{"compound": "NaScAs2O7", "space_group": "#5", "method": "r2SCANh", "calculated energy band gap [eV]": 5.50}